Computed values

- trigonal titanium vanadium tungsten silicide (Ti6VW3Si6) (P312, trigonal): GGA-PBE excess enthalpy over a mechanical mixture of P63/mcm Ti3V2Si3 and P63/mcm Ti3W2Si3 -6.995 meV per atom